r2SCAN predicts that glaserite-type K$_3$Na(SeO$_4$)$_2$ has a formation energy of -1.54 eV per atom. r2SCAN predicts that NiNb$_2$N$_4$ in Immm has a formation energy of -0.54 eV per atom. r²SCAN+U gives Cu$_3$FeO$_6$ in Ibca a formation energy of -0.76 eV per atom. r2SCAN predicts that Cd$_3$Cr$_9$AsS$_{15}$ in Pm has a formation energy of -0.94 eV per atom. r2SCAN predicts that Fe$_6$CoPt in P4/mmm has a formation energy of -0.16 eV per atom. r2SCAN predicts that BaYO(BO3) in Pmma has a formation energy of -3.24 eV per atom. r2SCAN gives SrZnAl$_2$S$_5$ in Pna2$_1$ a formation energy of -1.46 eV per atom. r²SCAN+U predicts that Ba$_2$CuTaO$_6$ in Fm$\bar{3}$m has a formation energy of -2.66 eV per atom. r2SCAN predicts that Cu2TaO3 in P2/c has a formation energy of -1.89 eV per atom. r2SCAN gives Pd$_3$Te$_2$ in P$\bar{4}$2$_1$m a formation energy of -0.34 eV per atom. HSE06 gives BaMnFe$_3$O$_7$ in C2 a formation energy of -2.02 eV per atom. r²SCAN+rVV10 predicts that BiScSe$_3$ in R3m has a formation energy of -1.17 eV per atom.